{"formula": "cubic CaPb₃(100) surface", "sg": "Pm3̄m, cubic", "xc": "DFT (PBE)", "surface energy [J/m2]": 0.45}